compound	observed	method	result
cubic NaF(100)/tetragonal AgYTe2(100) heterostructure, coincidence cell 2	-	r2SCAN+rVV10 with HSE06 band edges	barrier height for holes going from NaF to AgYTe2 -2.86 eV; barrier height for electrons going from AgYTe2 to NaF 4.54 eV
R-3m KLuS2(10-11) on R-3m GeSb2Te4(0001)	-	r2SCAN+rVV10 with HSE06 band edges	barrier height for holes going from KLuS2 to GeSb2Te4 -0.903 eV; barrier height for electrons going from GeSb2Te4 to KLuS2 2.15 eV
wurtz-stannite AgCd2GaS4(010)/hexagonal CdS(10-10) heterostructure	-	r2SCAN+rVV10 with HSE06 band edges	barrier height for holes going from AgCd2GaS4 to CdS 0.268 eV; barrier height for electrons going from CdS to AgCd2GaS4 0.302 eV
Cmcm InVO4(011) on P63mc GaN(11-20)	-	r2SCAN+rVV10 with HSE06 band edges	barrier height for holes going from InVO4 to GaN -2.00 eV; barrier height for electrons going from GaN to InVO4 -0.551 eV
trigonal SiO2(10-10)/rhombohedral GaF3(01-12) heterostructure	-	r2SCAN+rVV10 with HSE06 band edges	barrier height for holes going from SiO2 to GaF3 1.95 eV; barrier height for electrons going from GaF3 to SiO2 2.05 eV
P-3m1 TiS2(0001) on Fm-3m PbS(100)	-	r2SCAN+rVV10 with HSE06 band edges	barrier height for holes going from TiS2 to PbS -0.586 eV; barrier height for electrons going from PbS to TiS2 -0.415 eV
cubic SrF2(111)/zircon-type YVO4(100) heterostructure	-	r2SCAN+rVV10 with HSE06 band edges	barrier height for holes going from SrF2 to YVO4 -1.14 eV; barrier height for electrons going from YVO4 to SrF2 3.47 eV
Ibam SiSe2(010) on I4/mmm Ca4P2O(101)	-	r2SCAN+rVV10 with HSE06 band edges	barrier height for holes going from SiSe2 to Ca4P2O -2.09 eV; barrier height for electrons going from Ca4P2O to SiSe2 -1.47 eV
orthorhombic GeSe(100)/TiO2(100) (P4_2/mnm) heterostructure	-	r2SCAN+rVV10 with HSE06 band edges	barrier height for holes going from GeSe to TiO2 2.99 eV; barrier height for electrons going from TiO2 to GeSe 0.947 eV
cubic KZnF3(100)/cubic KMgF3(100) heterostructure	-	r2SCAN+rVV10 with HSE06 band edges	barrier height for holes going from KZnF3 to KMgF3 1.34 eV; barrier height for electrons going from KMgF3 to KZnF3 -2.08 eV
orthorhombic LiB3O5(100)/tetragonal CuGaS2(110) heterostructure	-	r2SCAN+rVV10 with HSE06 band edges	barrier height for holes going from LiB3O5 to CuGaS2 -4.16 eV; barrier height for electrons going from CuGaS2 to LiB3O5 2.07 eV
monoclinic MgV2O6(001)/orthorhombic InVO4(001) heterostructure	-	r2SCAN+rVV10 with HSE06 band edges	barrier height for holes going from MgV2O6 to InVO4 -0.613 eV; barrier height for electrons going from InVO4 to MgV2O6 -1.28 eV
spinel ZnCr2O4(100)/tetragonal BaTiO3(100) heterostructure	-	r2SCAN+rVV10 with HSE06 band edges	barrier height for holes going from ZnCr2O4 to BaTiO3 0.559 eV; barrier height for electrons going from BaTiO3 to ZnCr2O4 1.53 eV
β-PbF2(110)/monoclinic BiSe2(100) heterostructure	-	r2SCAN+rVV10 with HSE06 band edges	barrier height for holes going from PbF2 to BiSe2 -2.41 eV; barrier height for electrons going from BiSe2 to PbF2 2.07 eV
hexagonal WS2(0001)/orthorhombic AlInN2(010) [wurtzite (10-10)] heterostructure	-	r2SCAN+rVV10 with HSE06 band edges	barrier height for holes going from WS2 to AlInN2 0.232 eV; barrier height for electrons going from AlInN2 to WS2 -0.779 eV
cubic Ar(110)/monoclinic Al2Ge2O7(11-1) heterostructure	-	r2SCAN+rVV10 with HSE06 band edges	barrier height for holes going from Ar to Al2Ge2O7 -1.77 eV; barrier height for electrons going from Al2Ge2O7 to Ar 2.99 eV
R-3m CdCl2(0001) on Immm CsS(010)	-	r2SCAN+rVV10 with HSE06 band edges	barrier height for holes going from CdCl2 to CsS -4.17 eV; barrier height for electrons going from CsS to CdCl2 -2.01 eV
I41/amd TiO2(101) on Ama2 Sr2SnS4(100)	-	r2SCAN+rVV10 with HSE06 band edges	barrier height for holes going from TiO2 to Sr2SnS4 -1.70 eV; barrier height for electrons going from Sr2SnS4 to TiO2 -1.69 eV
Fm-3m AgBr(111) on Immm Sr2PdO3(001)	-	r2SCAN+rVV10 with HSE06 band edges	barrier height for holes going from AgBr to Sr2PdO3 -0.872 eV; barrier height for electrons going from Sr2PdO3 to AgBr -0.958 eV
P42/mnm ZnF2(100) on P2/c NiWO4(010)	-	r2SCAN+rVV10 with HSE06 band edges	barrier height for holes going from ZnF2 to NiWO4 -2.66 eV; barrier height for electrons going from NiWO4 to ZnF2 -0.395 eV
monoclinic AlNbO4(110)/cubic La2Hf2O7(110) heterostructure	-	r2SCAN+rVV10 with HSE06 band edges	barrier height for holes going from AlNbO4 to La2Hf2O7 -0.561 eV; barrier height for electrons going from La2Hf2O7 to AlNbO4 -1.35 eV
cubic CaS(100)/rock-salt LiF(100) heterostructure	-	r2SCAN+rVV10 with HSE06 band edges	barrier height for holes going from CaS to LiF 5.07 eV; barrier height for electrons going from LiF to CaS -3.38 eV
cubic Li3Sb(110)/orthorhombic PbBr2(101) heterostructure, coincidence cell 2	-	r2SCAN+rVV10 with HSE06 band edges	barrier height for holes going from Li3Sb to PbBr2 3.31 eV; barrier height for electrons going from PbBr2 to Li3Sb 0.830 eV
cubic NaBr(100)/hexagonal K3P(0001) heterostructure	-	r2SCAN+rVV10 with HSE06 band edges	barrier height for holes going from NaBr to K3P -4.34 eV; barrier height for electrons going from K3P to NaBr 0.120 eV
cubic BaSe(100)/orthorhombic Rb2ZnCl4(001) heterostructure	-	r2SCAN+rVV10 with HSE06 band edges	barrier height for holes going from BaSe to Rb2ZnCl4 3.16 eV; barrier height for electrons going from Rb2ZnCl4 to BaSe -0.139 eV
cubic BaF2(110)/cubic RbH(110) heterostructure, coincidence cell 3	-	r2SCAN+rVV10 with HSE06 band edges	barrier height for holes going from BaF2 to RbH -4.51 eV; barrier height for electrons going from RbH to BaF2 0.423 eV
cubic Si(110)/cubic LaAlO3(110) heterostructure	the interface of LaAlO3 with Si: conduction band offset 2.4 eV (LaAlO3's edge is the higher); the interface of Si with LaAlO3 (amorphous): valence band offset 3.2 eV (Si's edge is the higher)	r2SCAN+rVV10 with HSE06 band edges	barrier height for holes going from Si to LaAlO3 4.40 eV; barrier height for electrons going from LaAlO3 to Si 0.644 eV
hexagonal MoTe2(0001)/trigonal BaMg2As2(0001) heterostructure	-	r2SCAN+rVV10 with HSE06 band edges	barrier height for holes going from MoTe2 to BaMg2As2 -0.632 eV; barrier height for electrons going from BaMg2As2 to MoTe2 -0.997 eV
cubic NaCl(100)/orthorhombic SrHfO3(010) heterostructure	-	r2SCAN+rVV10 with HSE06 band edges	barrier height for holes going from NaCl to SrHfO3 -0.366 eV; barrier height for electrons going from SrHfO3 to NaCl 0.578 eV
hexagonal WSe2(0001)/trigonal La2O3(0001) heterostructure, coincidence cell 2	-	r2SCAN+rVV10 with HSE06 band edges	barrier height for holes going from WSe2 to La2O3 1.04 eV; barrier height for electrons going from La2O3 to WSe2 -2.82 eV
cubic NaBr(100)/monoclinic SrBi2O4(100) heterostructure	-	r2SCAN+rVV10 with HSE06 band edges	barrier height for holes going from NaBr to SrBi2O4 -0.893 eV; barrier height for electrons going from SrBi2O4 to NaBr 0.912 eV
tetragonal MgF2(110)/tetragonal Sr4As2O(110) heterostructure	-	r2SCAN+rVV10 with HSE06 band edges	barrier height for holes going from MgF2 to Sr4As2O -7.09 eV; barrier height for electrons going from Sr4As2O to MgF2 0.798 eV